SiO2: α-quartz with 1 N, 2 Na and 2 H added, and 1 O removed, in charge state +1, structure 373f4c / PBEsol / relative energy (starting structure = 0): 0.76 eV